hybrid DFT (HSE06) gives a BaTiH$_{4}$(11-20) slab [R-3m] (d$_{slab}$ = 5.2 Å) (remark: doubtful) a computed smallest direct gap of 0.217 eV.

MS1 predicts that a neutral Cs monovacancy in CsKSiH$_{6}$ [F-43m] (72-atom supercell, elemental reference states) (remark: doubtful: it includes the strain energy of another functional's geometry) has a formation energy of 3.7 eV.

HISS gives the (110) surface of YZrZn2 [P4/mmm] (4.8 Å film) a computed band gap of 0.0 eV.

DFT-LDA predicts that Al substituting for Ti in a sheet of ZrTi3Se8 (1 in 9) has a work function of 5.9 eV.

DFT (PBEsol) predicts that N incorporated on the C sublattice (site 2 of 6) in Hf$_{3}$Ta$_{2}$NbC$_{6}$ [Pmm2] (x_N = 16.7%) has a density of states within about 0.4 eV of the Fermi level of 0.287 states/eV per atom.

DFT (r2SCAN) gives a neutral I vacancy (site 2 of 4) in Tl2ZnI4 [P21] (28-atom cell, from the pure elements) a formation energy of 3.4 eV.

DFT-LDA gives Na incorporated on the Zn sublattice in ilmenite ZnSnO$_{3}$ (1 of 8 replaced) a net spin moment of the cell of 0.998 μB and a largest spin moment on one atom of 0.039 μB.

DFT (r2SCAN) gives MgBeGe$_{2}$P$_{4}$ [C2] a volume of 20 Å³/atom.

r2SCAN+D3(BJ) gives Zr$_{2}$VS$_{4}$Te$_{2}$ [Cm] a density of states within about 0.4 eV of the Fermi level of 0.357 states/eV per atom, a spin polarisation near the Fermi level of 60.25 % and a largest spin moment on one atom of 1.511 μB.

hybrid DFT (HSE06) gives an In$_{8}$Al(100) slab [I4/mmm] (d$_{slab}$ = 20.3 Å) a work function of 3.9 eV.

DFT (r2SCAN) predicts that a (010)-cut slab of Hf$_{2}$Co$_{2}$Zn (ca. 10 Å thick, in the ordered crystal's own setting, outermost Co sites occupied by Ni) has a density of states within about 0.2 eV of the Fermi level of 0.754 states/eV per atom.

optB88-vdW predicts that Sn incorporated on the Al sublattice (site 1 of 5) in InAl$_{5}$P$_{4}$Sb$_{2}$ [P3m1] (1 of 15 replaced) has a density of states within about 0.4 eV of the Fermi level of 0.118 states/eV per atom.

DFT (r2SCAN) predicts that the (110) surface of Pb3Sn2S3Se2 [I4mm] (8.9 Å film) has an electron affinity of 3.4 eV.

PET-OMAD-S (machine-learned potential) predicts that CuGeP$_{2}$ [I-42d] has a lowest optical phonon at the zone centre (negative if imaginary) of 91.60 cm⁻¹.

MGGAC predicts that a sheet of Nb3Br8 [P-3m1] (2 layers) has a density of states within about 0.2 eV of the Fermi level of 0.495 states/eV per atom.

SCAN+rVV10 gives a BaBi$_{5}$(100) slab [Immm] (d$_{slab}$ = 10.1 Å) a work function of 3.7 eV.